{"formula": "pristine NiAl(110)", "case": "surface Al atom (bonded to 6 Ni and 3 Al, and to O of the adsorbate; 0.2 Å above the adsorbate-free surface's top heavy atom) beside intact adsorbed MoOCl4, coverage 1.08 per nm²", "xc": "RPBE ΔSCF on r²SCAN+rVV10 geometries", "remark": "its lab check passed, but had no case like this; may be in another magnetic state; at best metastable, as a reacted form is lower", "binding energy offset of the aluminum 2p3/2 photoemission peak from the substrate's own peak [eV]": 0.32}
{"formula": "α-cristobalite SiO2(101) with 4.9 single silanols per nm²", "case": "Al atom (bonded to 4 C) of intact adsorbed Al2Me6, coverage 0.61 per nm²", "xc": "r²SCAN ΔSCF on r²SCAN+rVV10 geometries", "remark": "not checked against measurements; partly dissociated, with a bond stretched by over 18%", "core-level Al 2p3/2 binding-energy shift (relative to Al bonded to 4 C in gaseous Al2Me6) [eV]": -0.86, "initial-state part of the Al 2p3/2 shift (relative to Al bonded to 4 C in gaseous Al2Me6) [eV]": -0.26, "final-state (screening) part of the Al 2p3/2 shift (relative to Al bonded to 4 C in gaseous Al2Me6) [eV]": -0.60}
{"formula": "pristine RuAl(110)", "case": "surface Al atom (bonded to 6 Ru and 3 Al, and to In of the adsorbate; 0.2 Å below the adsorbate-free surface's top heavy atom) beside intact adsorbed InMe3, coverage 1.00 per nm²", "xc": "r²SCAN ΔSCF on r²SCAN+rVV10 geometries", "remark": "its lab check passed, but had no case like this; at best metastable, as a reacted form is lower", "binding energy offset of the aluminum 2p3/2 photoemission peak from the substrate's own peak [eV]": -0.07, "ΔBE_initial(Al 2p3/2) vs. substrate peak [eV]": 0.10, "final-state component of the Al 2p3/2 CLS (referenced to the substrate line) [eV]": -0.17}
{"formula": "hydroxylated α-Al2O3(0001), with 15.3 bridging OH per nm²", "case": "Al atom (in C3H8AlO2; bonded to 2 O, and to 3 O of the surface) of the adsorbed product of the step O-AlMe(OiPr)* + H2O → O-Al(OH)(OiPr)* + CH4 (earlier: AlMe2(OiPr) monomer binds at O-H and loses Me as CH4), coverage 0.73 per nm²", "xc": "r²SCAN ΔSCF on r²SCAN+rVV10 geometries", "remark": "not checked against measurements; the product may have lower forms", "Al 2p3/2 BE shift from Al coordinated to O and 2 C in dimethylaluminum isopropoxide (DMAI) vapor [eV]": -1.69, "initial-state part of the Al 2p3/2 shift (relative to Al bonded to O and 2 C in gaseous AlMe2(OiPr)) [eV]": -0.94, "final-state (screening) part of the Al 2p3/2 shift (relative to Al bonded to O and 2 C in gaseous AlMe2(OiPr)) [eV]": -0.75}
{"formula": "gaseous triethylaluminium (AlEt3)", "case": "Al atom (bonded to 3 C), isolated molecule", "xc": "RPBE ΔSCF on r²SCAN+rVV10 geometries", "remark": "its lab check passed, but lacked some of these elements", "Al 2p3/2 core-level shift with respect to Al bound to 3 Cl atoms in gaseous AlCl3 [eV]": -3.54}
{"formula": "bare AlN(10-10)", "case": "surface Al atom (bonded to 3 N, and to Br of the adsorbate; 0.1 Å above the adsorbate-free surface's top heavy atom) beside reacted HBr (split into Br (on Al) and H (on N)), coverage 1.08 per nm²", "xc": "HSE06 ΔSCF on r²SCAN+rVV10 geometries", "remark": "its lab check passed, but had no case like this; other products may be lower", "binding energy offset of the aluminum 2p3/2 photoemission peak from the substrate's own peak [eV]": 0.81}
{"formula": "bare a-InGaZnO4", "case": "Al atom (bonded to 2 C and Cl, and to O of the surface) of intact adsorbed AlMe2Cl, coverage 0.86 per nm²", "xc": "PBEsol ΔSCF on r²SCAN+rVV10 geometries", "remark": "not checked against measurements; one small patch, and a learned potential made the glass; at best metastable, as a reacted form is lower", "Al 2p3/2 core-level shift (CLS) referenced to Al coordinated by 2 C and Cl in the free AlMe2Cl molecule [eV]": -1.39}
{"formula": "Si(100)-(2×1), with one F on each dimer atom", "case": "Al atom (in CH3AlCl; bonded to C and Cl, and to 2 F of the surface) of reacted AlMe2Cl (split into CH3AlClF (with F from the slab, on F) and CH3 (on Si)), coverage 0.85 per nm²", "xc": "PBEsol ΔSCF on r²SCAN+rVV10 geometries", "remark": "not checked against measurements; other products may be lower", "Al 2p3/2 core-level shift (CLS) referenced to Al coordinated by 2 C and Cl in the free AlMe2Cl molecule [eV]": 0.23}
{"formula": "bare (0001)-oriented β-Si3N4 surface", "case": "Al atom (bonded to 2 C and Cl, and to N of the surface) of intact adsorbed AlMe2Cl, coverage 0.67 per nm²", "xc": "HSE06 ΔSCF on r²SCAN+rVV10 geometries", "remark": "not checked against measurements; the surface is metastable, as it has a lower form; at best metastable, as a reacted form is lower", "Al 2p3/2 core-level shift (CLS) referenced to Al coordinated by 2 C and Cl in the free AlMe2Cl molecule [eV]": 0.60}
{"formula": "bare Cu(111)", "case": "Al atom (bonded to 2 C, and to 3 Cu of the surface) of intact adsorbed AlHMe2, coverage 1.14 per nm²", "xc": "RPBE ΔSCF on r²SCAN+rVV10 geometries", "remark": "not checked against measurements", "core-level Al 2p3/2 binding-energy shift (relative to Al bonded to H and 2 C in gaseous AlHMe2, after adding the adsorbate-free surface's work function) [eV]": -2.85}